Al impurity in a Σ5(001) twist boundary of FCC Ir, sitting substitutionally on Ir positions, solute excess counted as 1.35 solute atoms per nm²
functional: PBEsol + Landauer transport
remark: the same calculation in r2SCAN missed its lab check on pure metals' clean boundaries; may not be converged
specific resistance added to the clean boundary's: 0.042 fΩ m²
specific resistance: 0.643 fΩ m²
mean electron reflection probability: 56.7 %
Landauer conductance per area: 0.8831 ×10¹⁵ S/m²

low-density a-InGaZnO₄ model with ρ = 4.75 g·cm⁻³, O atom (bonded to 4 Zn; 3.72 Å from the defect) at an O vacancy holding one H (charge +1; as H on metal; the missing O was bonded to 1 In and 3 Zn; nearest metals Zn at 1.9 Å, In at 1.9 Å, Zn at 2.0 Å, Zn at 3.1 Å and Zn at 3.2 Å)
functional: HSE06 on r2SCAN geometries
remark: such values missed their lab check; a learned potential made the glass
quadrupole coupling C_Q of ¹⁷O: -2.83 MHz

individual Ag adatom on top of the second pseudomorphic Ag layer on W(110)
functional: transition-state theory on RPBE with r2SCAN+rVV10's prefactor
remark: not checked against measurements; a lower route may have been missed; the added element's arrangement is assumed; the prefactor is assumed, and may be tenfold off
rate per path of exchange with a surface atom (25 °C): 2800 s⁻¹
rate per path of exchange with a surface atom (100 °C): 170000 s⁻¹
rate per path of exchange with a surface atom (250 °C): 1.8e+07 s⁻¹
rate per path of exchange with a surface atom (400 °C): 2.4e+08 s⁻¹

hexagonal Lu₅Pb₃ in P6₃/mcm, hexagonal, geometry optimized at the r²SCAN level
functional: LAK + Boltzmann transport with a constant relaxation time
remark: the same calculation in r2SCAN missed its lab check on Hall coefficients for a constant mean free path
ordinary weak-field Hall coefficient at 295 K (negative if electron-like) (field along a): -17.4 ×10⁻¹⁰ m³/C
ordinary weak-field Hall coefficient at 295 K (negative if electron-like) (field along c): -5.55 ×10⁻¹⁰ m³/C
ordinary weak-field Hall coefficient at 295 K (negative if electron-like) (averaged over directions): -13.4 ×10⁻¹⁰ m³/C

amorphous Si₃N₄ film surface with NH₂ and NH site densities of 4.3 and 4.3 nm⁻², respectively, reaction N-H* + MoO2Cl2 → N-MoO2Cl* + HCl at a full inhibitor layer of benzoic acid (bound by PhCOOH + NH2* → C7H5O2* + NH3; 4.3 per nm²), 1.16 nm² supercell, gas pressure 10 Pa
functional: transition-state theory on rev-vdW-DF2//r2SCAN+rVV10
remark: not checked against measurements; an unconfirmed saddle; its edge-sharing tetrahedra may be unusually reactive; one patch of a glass that a learned potential made; the slab has a lower form; with estimated vibrations
log10 of the net rate per site in s⁻¹, ignoring competing reactions (250 °C): -21.7
log10 of the net rate per site in s⁻¹, ignoring competing reactions (400 °C): -16.9
log10 of the net rate per site in s⁻¹, ignoring competing reactions (550 °C): -13.8

hexagonal tantalum disilicide in P6₂22, hexagonal, fluorine hopping between interstitial positions, fast-diffusion direction, little anisotropy, 1 bar F₂ atmosphere, dilute-limit model excluding compound formation
functional: r2SCAN+rVV10 + harmonic transition-state theory on rescaled r2SCAN geometries and vibrations
remark: not checked against measurements
log10 of the permeability in atoms/(m s) (100 °C): -1.8
log10 of the permeability in atoms/(m s) (400 °C): 7.0
log10 of the permeability in atoms/(m s) (800 °C): 11.2

the gas-phase oxidative addition CuI + NH3 → CuH(NH2)I
functional: ωB97M-V//ωB97X-D3(BJ)
Eckart tunneling factor at the highest transition state (100 °C, triplet path): 8.4
Eckart tunneling factor at the highest transition state (200 °C, triplet path): 3.2
Eckart tunneling factor at the highest transition state (300 °C, triplet path): 2.1
Eckart tunneling factor at the highest transition state (400 °C, triplet path): 1.7

Pca2₁ ZrO₂ with 3.12% Ce on the cation sites, zero stress, single Zr₃₁CeO₆₄ SQS, single domain, axis 1 ∥ long axis, axis 3 ∥ P (fluorite reference)
functional: DFT-PBEsol
remark: not checked against measurements
piezoelectric constant d33: -2.8 pm/V
piezoelectric constant d31: -2.2 pm/V
piezoelectric constant d32: -3.1 pm/V
piezoelectric constant d15: -2.9 pm/V
piezoelectric constant d24: 9.7 pm/V
piezoelectric constant d33,f of a clamped film (along c): -4.51 pm/V

amorphous In-Ga-Zn-O (In:Ga:Zn = 2:1:1), O atom (bonded to 2 In and 1 Ga; 2.74 Å from the defect) at an O vacancy holding one H (charge -1; as H on metal; the missing O was bonded to 1 Ga and 2 Zn; nearest metals Zn at 1.6 Å, Ga at 1.6 Å, Zn at 2.2 Å, Zn at 2.6 Å and In at 3.3 Å)
functional: DFT (r2SCAN)
remark: such values missed their lab check; a learned potential made the glass; the structure isn't a minimum in HSE06; it may ionize in a larger cell; metals trap two of the electrons, and in HSE06 such forms are almost never as stable as charge +1
quadrupole coupling C_Q of ¹⁷O: 6.17 MHz
field-gradient asymmetry η: 0.36

unsupported 8-cation-layer (101) slab cleaved from ferroelectric o-Hf₀.₅Zr₀.₅O₂ (Pca21), c-axis polarization, Hf and Zr occupying alternate planes, 1×2 lateral cell, adsorbed OH⁻ on the positive face and H⁺ on the negative face, each at a coverage of 3 per 74 Å²
functional: r2SCAN+rVV10
remark: not checked against measurements
change from the bulk in the spacing between cation layers 1 and 2 (counted from the polarization's positive face): -11.0 %
change from the bulk in the spacing between cation layers 2 and 3 (counted from the polarization's positive face): 1.6 %
change from the bulk in the spacing between cation layers 3 and 4 (counted from the polarization's positive face): -2.0 %
change from the bulk in the spacing between cation layers 4 and 5 (counted from the polarization's positive face): 0.9 %
change from the bulk in the spacing between cation layers 5 and 6 (counted from the polarization's positive face): -2.5 %
change from the bulk in the spacing between cation layers 6 and 7 (counted from the polarization's positive face): 3.4 %

HfO₂ in the polar orthorhombic Pca2_1 structure with W replacing 6.25% of the cations and 3.12% of the cation sites left empty for charge compensation, no applied stress, one quasirandom Hf₂₉W₂O₆₄ supercell, single-domain homogeneous reversal by way of the T phase (P4_2/nmc)
functional: DFT-PBEsol
remark: not checked against measurements; the tetragonal structure is distorted
switching barrier: 61.6 meV per formula unit
energy of the reversed state relative to the start, with the dopants left in place: 2.4 meV per formula unit
spontaneous polarization (half the charge switched along c): 54.5 μC/cm²

gaseous dimanganese decacarbonyl (Mn2(CO)10), Mn atom (bonded to 5 C and Mn; one of 2 alike), isolated molecule
functional: r2SCAN+rVV10
shortest bond length Mn-C: 1.79 Å
longest bond length Mn-C: 1.84 Å
bond length Mn-Mn: 2.92 Å